Calculated properties

formula, space group, functional, formation energy [eV/atom]
Ba2AgAu4Sb3 (barium silver gold antimonide), P-4m2, DFT-r2SCAN, -0.65